First-principles data

MgCdCo4O6 [Cm] by PBE (remark: not the ground state) → net magnetic moment 1.00 μB per atom
MnCoTe2 [Pmma, no. 51], biaxially strained by -3% in the (001) plane, cell otherwise fixed by PBEsol → net magnetic moment 0.47 μB per atom
CoFe [Cmmm, no. 65], uniaxial [001] strain of +1.5% by rSCAN → net magnetic moment 2.30 μB per atom [expt.: unstrained CoFe (Pm-3m): saturation moment per atom = 2.5 μB (0 K)]
AuMn [Pm-3m], on the lattice of AuZn by PBE → net magnetic moment 2.08 μB per atom
Sr2NiTeO6 [I4/m], +0.5% uniaxial strain along [001] by PBE (remark: not the ground state) → net magnetic moment 0.20 μB per atom
MnAs2O6 [P-31m, no. 162], uniaxial [11-20] strain of -2.4% by PBE+U → net magnetic moment 0.56 μB per atom
Mg3NiRhO6 [R-3c, no. 167] by r²SCAN → net magnetic moment 0.13 μB per atom
CoCl2, sheet, -1.5% uniaxial strain along a shortest lattice vector by HSE03 → net magnetic moment 1.00 μB per atom
NiAl2 [Fm-3m, no. 225], fixed RhAl2 cell by LDA → net magnetic moment 0.00 μB per atom
MgCo7O8 [P3m1] by PBE (remark: not the ground state) → net magnetic moment 1.30 μB per atom
CrMnSi2 [P2_1, no. 4] by LDA → net magnetic moment 0.53 μB per atom
bcc Fe [Im-3m, no. 229] by RPBE → net magnetic moment 2.22 μB per atom [expt.: saturation moment per atom = 2.22 μB (ground state)]